Computed values

* an O vacancy near the interface of amorphous HfO2 on amorphous SiO2, 1.3 Å into the amorphous HfO2 from interface 2, total charge 0, reaction: the O vacancy + H2 → 2 H on its cations: r2SCAN + transition-state theory with a kT/h prefactor (remark: one path at one site in one model; not checked against measurements) log10 of the zero-point-corrected reverse rate per second (at 125 °C) -16.1, log10 of the zero-point-corrected reverse rate per second (at 400 °C) -4.0
* Ge DB (Ge_2Si back-bonded) near SiO2/relaxed Si0.25Ge0.75(001), 0.5 Å into the Si0.25Ge0.75 from interface 2, total charge 0, reaction: Ge• + H2O → Ge-OH + H: RPBE + transition-state theory with a kT/h prefactor (remark: one path at one site in one model; the bonds that change differ from those named; the released atom ends up bonded, not free; may include a change elsewhere in the stack; not checked against measurements) log10 of the zero-point-corrected reverse rate per second (at 125 °C) 5.5, log10 of the zero-point-corrected reverse rate per second (at 400 °C) 8.8
* an O vacancy near the interface of SiO2 on the polar faces of 4H-SiC (model 3), 1.9 Å into the amorphous SiO2 from interface 1, the Si face, (0001), of 4H-SiC against SiO2, total charge 0, reaction: Si-Si + H2 → Si-H + H-Si: RPBE + transition-state theory with a kT/h prefactor (remark: one path at one site in one model; not checked against measurements) log10 of the zero-point-corrected reverse rate per second (at 125 °C) -14.5, log10 of the zero-point-corrected reverse rate per second (at 400 °C) -3.1
* O3≡Si• dangling bond near the SiO2/Si0.5Ge0.5(001) interface, with the Si0.5Ge0.5 pseudomorphically strained to Si, 3.6 Å into the amorphous SiO2 from interface 2, total charge 0, reaction: Si-H + H2O → Si-OH + H2: r2SCAN + transition-state theory with a kT/h prefactor (remark: one path at one site in one model; an end point may not be fully relaxed; the products have a lower arrangement; not checked against measurements) log10 of the zero-point-corrected reverse rate per second (at 125 °C) -12.6, log10 of the zero-point-corrected reverse rate per second (at 400 °C) -2.0
* a Ge dangling bond (backed by three Ge) near the interface of GeO2 on Ge(001), 0.9 Å into the Ge from interface 1, total charge 0, reaction: Ge• + H2O → Ge-OH + H: r2SCAN+rVV10 + transition-state theory with a kT/h prefactor (remark: one path at one site in one model; the bonds that change differ from those named; the released atom ends up bonded, not free; may include a change elsewhere in the stack; not checked against measurements) log10 of the zero-point-corrected reverse rate per second (at 125 °C) 9.4, log10 of the zero-point-corrected reverse rate per second (at 400 °C) 11.1
* an In dangling bond (backed by two As and one O) near the interface of Al2O3 on In-terminated InAs(001), 0.7 Å into the InAs from interface 2, the lower cation-terminated (001) face of InAs against Al2O3, total charge +1, reaction: In-H → bare In + H in a nearby bond: HISS + transition-state theory with a kT/h prefactor (remark: one path at one site in one model; the atom ends bonded to another, not bare; may include a change elsewhere in the stack; not checked against measurements) log10 of the zero-point-corrected reverse rate per second (at 125 °C) -0.4, log10 of the zero-point-corrected reverse rate per second (at 400 °C) 5.2
* an N dangling bond (backed by two Si) near the interface of Si3N4 on Si(001), 1.6 Å into the amorphous Si3N4 from interface 2, total charge -1, reaction: N-H → bare N + H in a nearby bond: HSE06 + transition-state theory with a kT/h prefactor (remark: one path at one site in one model; the bonds that change differ from those named; the products have a lower arrangement; not checked against measurements) log10 of the zero-point-corrected reverse rate per second (at 125 °C) 9.3, log10 of the zero-point-corrected reverse rate per second (at 400 °C) 11.0
* undercoordinated Si atom with three O neighbours near the interface in model 2 of SiO2 on Si(001), 2.6 Å into the amorphous SiO2 from interface 1, total charge 0, reaction: Si• + NH3 → Si-NH2 + H: r2SCAN + transition-state theory with a kT/h prefactor (remark: one path at one site in one model; the bonds that change differ from those named; the released atom ends up bonded, not free; only one step of a longer route, starting from an intermediate; not checked against measurements) log10 of the zero-point-corrected reverse rate per second (at 125 °C) 1.2, log10 of the zero-point-corrected reverse rate per second (at 400 °C) 6.2
* near-interface oxygen vacancy in a-Al2O3/a-SiO2, 0.9 Å into the amorphous SiO2 from interface 1, total charge 0, reaction: Si-Si + a free H atom → Si• + H-Si, or a bridge of H: HSE06 + transition-state theory with a kT/h prefactor (remark: one path at one site in one model; not checked against measurements) log10 of the zero-point-corrected reverse rate per second (at 125 °C) 10.8, log10 of the zero-point-corrected reverse rate per second (at 400 °C) 11.9
* near-interface O dangling bond bonded to two Hf for a-HfO2 on 1L-WSe2, 1.2 Å into the amorphous HfO2 from interface 2, total charge 0, reaction: O-H + H′2 → O-H′ + HH′: HSE06+D3(BJ) + transition-state theory with a kT/h prefactor (remark: one path at one site in one model; an end point may not be fully relaxed; more than one step, with one saddle converged; not checked against measurements) log10 of the zero-point-corrected reverse rate per second (at 125 °C) 1.6, log10 of the zero-point-corrected reverse rate per second (at 400 °C) 6.4
* interfacial Si dangling bond with two Si and one Ge neighbours at HfO2/SiO2 on Si0.5Ge0.5(001) coherently strained to Si, 0.5 Å into the Si0.5Ge0.5 from interface 1, the upper (001) face of Si0.5Ge0.5 against SiO2, total charge +1, reaction: Si-H → bare Si + H in a nearby bond: HISS + transition-state theory with a kT/h prefactor (remark: one path at one site in one model; the products have a lower arrangement; a carrier stays in the bands, so the reacting atoms have another charge; the same calculation in HSE06 missed its lab check) log10 of the zero-point-corrected reverse rate per second (at 125 °C) 4.5, log10 of the zero-point-corrected reverse rate per second (at 400 °C) 8.1
* regular Zr-O bond near the Hf0.5Zr0.5O2(100) (orthorhombic)/SiO2 (amorphous) interface, 0.6 Å into the orthorhombic Hf0.5Zr0.5O2 from interface 1, total charge 0, reaction: Zr-O + H2O → Zr-OH + H-O: HSE06 + transition-state theory with a kT/h prefactor (remark: one path at one site in one model; a route with other bond changes is lower; not checked against measurements) log10 of the zero-point-corrected reverse rate per second (at 125 °C) 5.5, log10 of the zero-point-corrected reverse rate per second (at 400 °C) 8.8
* normal As–As bond in the vicinity of the GaAs(001)/Al2O3 interface (GaAs with As termination), 1.5 Å into the GaAs from interface 2, the lower As-terminated (001) face of GaAs against Al2O3, total charge +1, reaction: among the atoms of As-H-As, a step that breaks As-H, As-As and O-Al and forms As-As, As-Al and O-H: r2SCAN + transition-state theory with a kT/h prefactor (remark: one path at one site in one model; a more direct path may be much lower; an end point may not be fully relaxed; more than one step, with one saddle converged; the products have a lower arrangement; not checked against measurements) log10 of the zero-point-corrected reverse rate per second (at 125 °C) 9.8, log10 of the zero-point-corrected reverse rate per second (at 400 °C) 11.3
* normal Si-O bond close to the Si(001)/HfO2 interface, 0.1 Å into the Si from interface 2, the lower (001) face of Si against HfO2, total charge 0, reaction: Si-O + H2 → Si-H + H-O: r2SCAN + transition-state theory with a kT/h prefactor (remark: one path at one site in one model; the products have a lower arrangement; not checked against measurements) log10 of the zero-point-corrected reverse rate per second (at 125 °C) 5.8, log10 of the zero-point-corrected reverse rate per second (at 400 °C) 9.0
* Ga dangling bond back-bonded to three As atoms near the HfO2/GaAs(110) interface, 1.0 Å into the GaAs from interface 2, the lower (110) face of GaAs against HfO2, total charge 0, reaction: Ga• + H2O → Ga-OH + H: HISS + transition-state theory with a kT/h prefactor (remark: one path at one site in one model; the dangling bond's spin starts on another atom; the released atom ends up bonded, not free; not checked against measurements) log10 of the zero-point-corrected reverse rate per second (at 125 °C) -0.3, log10 of the zero-point-corrected reverse rate per second (at 400 °C) 5.3
* near-interface V_O at the cation-terminated In0.5Ga0.5As(001)/Al2O3 interface, 5.8 Å into the amorphous Al2O3 from interface 1, the upper cation-terminated (001) face of In0.5Ga0.5As against Al2O3, total charge 0, reaction: the O vacancy + H2 → 2 H on its cations: HSE06 + transition-state theory with a kT/h prefactor (remark: one path at one site in one model; not checked against measurements) log10 of the zero-point-corrected reverse rate per second (at 125 °C) -11.4, log10 of the zero-point-corrected reverse rate per second (at 400 °C) -1.2
* Ge•(Si₂Ge) dangling bond near the relaxed Si0.75Ge0.25(001)/SiO2 boundary, 1.4 Å into the Si0.75Ge0.25 from interface 1, total charge 0, reaction: Ge• + H2O → Ge-OH + H: r2SCAN + transition-state theory with a kT/h prefactor (remark: one path at one site in one model; the released atom ends up bonded, not free; more than one step, with one saddle converged; the products have a lower arrangement; not checked against measurements) log10 of the zero-point-corrected reverse rate per second (at 125 °C) 3.5, log10 of the zero-point-corrected reverse rate per second (at 400 °C) 7.5
* N vacancy near the Si3N4/Al0.25Ga0.75N interface, polar faces of Al0.25Ga0.75N, 1.4 Å into the amorphous Si3N4 from interface 2, the N face, (000-1), of Al0.25Ga0.75N against Si3N4, total charge +1, reaction: the N vacancy + H2 → 2 H on its cations: r2SCAN + transition-state theory with a kT/h prefactor (remark: one path at one site in one model; the bonds that change differ from those named; not checked against measurements) log10 of the zero-point-corrected reverse rate per second (at 125 °C) -0.5, log10 of the zero-point-corrected reverse rate per second (at 400 °C) 5.2
* V_N near the Al0.25Ga0.75N/GaN(0001) interface, with the Al0.25Ga0.75N pseudomorphic, 6.0 Å into the Al0.25Ga0.75N from interface 1, the Ga face, (0001), of GaN against Al0.25Ga0.75N, total charge +1, reaction: the N vacancy + H2 → 2 H on its cations: HISS + transition-state theory with a kT/h prefactor (remark: one path at one site in one model; the H2 is bound to the site; not checked against measurements) log10 of the zero-point-corrected reverse rate per second (at 125 °C) -12.7, log10 of the zero-point-corrected reverse rate per second (at 400 °C) -2.0